DFT results

Q: What does r2SCAN give for Gd$_{3}$Au$_{7}$Sn$_{3}$ (space group P6$_{3}$/m, No. 176) (remark: metallic, and in good metals electrons carry most of the heat)?
A: The Pugh ratio (K/G) is 3.90, the longitudinal sound velocity is 3.09 km/s, the v$_{t}$ is 1.35 km/s, the average elastic wave velocity v$_{m}$ is 1.53 km/s, the Debye characteristic temperature is 163 K and the minimum lattice thermal conductivity κ$_{min}$ is 0.42 W/m-K.

Q: What does r2SCAN give for Pt9Cu2Ag (space group P4/mmm) (remark: metallic, and in good metals electrons carry most of the heat)?
A: The Pugh ratio (K/G) is 3.33, the longitudinal sound velocity is 4.23 km/s, the v$_{t}$ is 1.96 km/s, the average elastic wave velocity v$_{m}$ is 2.20 km/s, the Debye characteristic temperature is 267 K and the minimum lattice thermal conductivity κ$_{min}$ is 0.75 W/m-K.